Simulation summary

Cl substituting for Ru at the metastable form of the coincidence interface of RuAl(110) with O-terminated α-quartz SiO2(0001), 1.26 nm² of interface per solute atom, surface cell ratio 10:6, relative rotation 0°, residual SiO₂ strain 1.1% / -1% by PBEsol (remark: not checked against measurements; an idealized interface, with no sites tried inside the SiO2; the partner has distorted; the clean interface may be only metastable; a lower, rearranged form isn't counted; the interface was relaxed in a higher electronic state; the solute relaxes over 1 Å off that site) => segregation energy at the most stable site, relative to a substitutional site in bulk RuAl (negative = favorable segregation) -4.41 eV
low-density amorphous InGaZnO₄ (5.53 g/cm³), O atom (neighbours Ga at 1.84 Å (which has 4 O), Ga at 1.87 Å (4 O), In at 2.18 Å (6 O)), quenched structure 4, no defects by LAK ΔSCF on r²SCAN geometries (remark: not checked against measurements; a learned potential made the glass) => O 1s XPS binding energy shift vs. the mean over O atoms in the defect-free film 0.30 eV
SiO₂ film on the Si(001) substrate in model 3, Si atom (bonded to 1 O at 1.61 Å, 1 S at 2.12 Å and 2 Si at 2.29 to 2.30 Å; bonded to the added S; 2.7 Å into the Si from the interface) at a regular Si-Si bond with added S (charge 0; 1.5 Å into the Si from the interface) in a stack by PBEsol ΔSCF on HSE06 geometries (remark: atoms' shifts narrowly missed their lab check; one small model of the interface; the frozen core made Si's shifts 12% too large in test molecules) => ΔEB(Si 2p) relative to the same atom in the defect-free system 0.52 eV, Si 2p chemical shift due to initial-state effects, relative to the same atom in the defect-free system 0.45 eV, final-state contribution to the Si 2p core-level shift relative to the same atom without the defect 0.07 eV
a-Al₂O₃ (7.2 OH/nm²), reaction [C4H9O3P]H* + Mo(NtBu)2(NMe2)2 → [C4H9O3P]Mo(NtBu)2(NMe2)* + HNMe2 (Mo(NtBu)2(NMe2)2 = bis(tert-butylimido)bis(dimethylamido)molybdenum) at a full inhibitor layer of butylphosphonic acid (bound by BuPO3H2 + OH* → PC4H10O3* + H2O; 5.4 per nm²), lateral cell area 1.11 nm², under 10 Pa of gas by transition-state theory on rev-vdW-DF2//r²SCAN+rVV10 (remark: not checked against measurements; one patch of a glass that a learned potential made; the reference layer relaxed to a lower form; the slab has a lower form; with estimated vibrations) => log10 of the reactive sticking probability at 250 °C -12.3
*C₂H₅ + *O → *C₂H₄ + *OH on Co(0001) by rev-vdW-DF2 (remark: not checked against measurements) => ΔE_rxn (species adsorbed separately) -0.04 eV
N-on-Cl defect in suspended monolayer β-ZrNCl by HSE06 (remark: such values missed their lab check) => transition level (0/2-) above Ev 2.14 eV, transition level (0/2-) below Ec 0.75 eV, ε(0/-2) vs. vacuum -5.29 eV
the gas-phase dissociative electron attachment e⁻ + BH(CO) → B(CO) + H⁻ by r²SCAN-D4//ωB97X-D3(BJ) (remark: not checked against measurements) => thermochemical threshold at 0 K 3.53 eV
amorphous SiO2 with 4.1 OH per nm², Cl atom (in a molecule with no bond to the surface; bonded to Si; one of 6 alike) of intact adsorbed Si2Cl6, coverage 0.69 per nm² by PBEsol ΔSCF on r²SCAN+rVV10 geometries (remark: its lab check passed, but had no case like this; one small patch, and a learned potential made the glass; the surface is metastable, as it has a lower form) => Cl 2p3/2 core-level binding energy (CLBE, from the surface's pre-adsorption vacuum level, aligned to one measured peak) 205.77 eV